Computed values

At the r²SCAN-D4//PBE0-D3(BJ) level, the gas-phase reaction Mo(N(CH3)2)4 → Mo(N(CH3)2)3(CH3N) + CH3 (remark: not checked against measurements) shows a reaction enthalpy at 298 K of 140.1 kJ/mol.
According to ωB97M-V//PBE0-D3(BJ), the gas-phase reaction AsH2Br → AsH + HBr (remark: not checked against measurements) has a reaction enthalpy at 298 K of 180.1 kJ/mol, a Gibbs energy of reaction at 298 K and 1 bar of 143 kJ/mol, a Gibbs energy of reaction at 500 K and 1 bar of 117 kJ/mol and a Gibbs energy of reaction at 700 K and 1 bar of 91 kJ/mol.